Calculated properties

Within PBEsol+DMFT, NiNa2Mn2O6 [R3, no. 146] (on the lattice of NiAg2Mn2O6) is found to have a largest local d moment surviving at long times in the paramagnet of 2.955 Bohr magnetons and a largest equal-time local magnetic moment of any d shell of 3.132 Bohr magnetons.
BaWAs3 [C2/m, no. 12] was studied in DFT (LDA), where its DOS within ~0.2 eV of E_F equals 0.400 states/eV per atom.
GaBN2 [P-4m2, no. 115] (+2% uniaxial strain along [110]) was studied in DFT (r2SCAN) (remark: doubtful: the result may have an error that comes from the set-up or the analysis), where its hole conductivity effective mass (directional harmonic mean) equals 0.542 m_e.
VFeCu4 [Cmmm, no. 65] was studied in PBEsol+DMFT, where its largest local d moment surviving at long times in the paramagnet equals 0.451 Bohr magnetons, its largest equal-time local magnetic moment of any d shell equals 1.971 Bohr magnetons and its quasiparticle mass renormalisation equals 1.411.
Within vdW-DF, Zr2CoSi2 [Immm, no. 71] is found to have a DOS within ~0.2 eV of E_F of 0.621 states/eV per atom.
MgCd4S4Te [R3m, no. 160] (+2.4% uniaxial strain along [0001]) was studied in DFT (r2SCAN), where its E_strain equals 3.115 meV atom⁻¹ and its uniaxial stress (+ tensile, − compressive) equals 1.596 GPa.
Zn3AsCl3 [Pm, no. 6] was studied in optB88-vdW, where its mean atomic volume equals 25 Å3/atom.
AgInGa5 [P4/mmm] (+1.2% biaxial strain in the (110) plane) was studied in hybrid DFT (HSE06), where its DOS within ~0.2 eV of E_F equals 0.256 states/eV per atom and its average in-plane stress (tensile positive) equals 0.433 GPa.